| Formula | Space group | System | Method | Remark | Result |
|---|---|---|---|---|---|
| BaIr2Ga5 | Immm | - | DFT-HSE06 | - | density of states N(E) averaged over approximately E_F ± 0.2 eV 0.356 states/eV per atom |
| monoclinic VNbLu2O8 | #5 | pressurized to 3 GPa | DFT-HSE06 | - | computed E_gap 4.14 eV |
| SnMo3SSe7 | P3m1 | - | DFT-HSE06 | doubtful: it includes the strain energy of another functional's geometry | enthalpy of formation -0.46 eV/atom |
| tetragonal Ni9FeTi2 | #123 | - | PET-OMat-S (machine-learned potential) | - | average volume per atom 11.5 Å^3/atom |
| monoclinic C3H9ClPb | #11 | pressurized to 4 GPa | HISS+SOC | - | computed min. direct gap 5.831 eV; hole effective mass (harmonic mean over directions) 2.975 mₑ |
| tetragonal ZnAgAsO4 | #82 | - | SevenNet-0 (machine-learned potential) | - | bulk modulus B 46 GPa |
| monoclinic ZnAg2Sm | #15 | - | DFT-PBEsol | - | total magnetic moment per atom 1.48 μB/atom |
| SrBi2S4 | Cmcm | - | HSE06+D3(BJ) | - | computed min. direct gap 1.582 eV |
| V6RuCo | Pm-3 | - | rev-vdW-DF2 | - | density of states N(E) averaged over approximately E_F ± 0.2 eV 0.898 states/eV per atom |
| tetragonal ReFe3Gd4Si4 | #121 | - | DFT-PBEsol | - | crystallographic density D_x 8.412 g cm⁻³; average nearest-neighbour interatomic distance 2.516 angstrom; a 5.741 angstrom; length of lattice vector c 13.12 angstrom; avg. NN distance at the Re site (4 neighbors) 2.410 angstrom |
| MoN | P63/mmc | +2.4% uniaxial strain along [1-100], other dimensions held | r2SCAN+SOC | - | density of states N(E) averaged over approximately E_F ± 0.2 eV 0.374 states/eV per atom; strain energy 10.80 meV atom⁻¹; σ (uniaxial, tension positive) 14.15 GPa |
| triclinic InAlCs2C4O12 | #2 | - | DFT-r2SCAN | doubtful: two programs disagree under PBEsol | hole effective mass (harmonic mean over directions) 4.925 mₑ |
| hexagonal CuLu3SiSe7 | #173 | - | PET-MAD-S 1.6+D3(BJ) (machine-learned potential) | - | single-crystal elastic constant C44 30.89 GPa; Voigt-Reuss-Hill Poisson ratio ν_VRH 0.312; polycrystalline longitudinal sound velocity 3.529 km/s; aggregate shear-wave velocity V_S 1.844 km/s; θ_D^el 219.8 K |
| K2O | - | free-standing 2D crystal | optB88-vdW | - | ionisation energy 1.36 eV |
| trigonal PdCoIr2Si2 | #156 | - | DFT-r2SCAN | - | enthalpy of formation -0.39 eV/atom |
| orthorhombic PuNa3O4 | #69 | - | AM05+U | doubtful | computed E_gap 0.00 eV |